Simulation summary

orthorhombic ZnRh₃ (Pmmm, no. 47)
functional: HSE06
average volume per atom: 13.6 Å³/atom

orthorhombic Zr₃Zn (Pmmn, no. 59)
functional: r2SCAN
average volume per atom: 20.8 Å³/atom